First-principles data

| compound | space group | system | functional | result |
|---|---|---|---|---|
| ordered InP0.5As0.5 | Pm | +0.8% biaxial strain in the (001) plane | PET-MAD-S 1.6 (machine-learned potential) | V/N 27.3 Å³/atom |
| Ag4EuSn4Sr | P4mm | - | DFT (r2SCAN) | net magnetization 0.70 Bohr magnetons per atom |